Calculated properties

As vacancy with added NH near the interface of Al2O3 on As-terminated In0.5Ga0.5As(001), 1.1 Å into the In0.5Ga0.5As from interface 1, the upper As-terminated (001) face of In0.5Ga0.5As against Al2O3 by TASK (remark: one site in one model; shallow levels aren't counted) => lowest-energy charge state over the entire In0.5Ga0.5As bandgap 1 e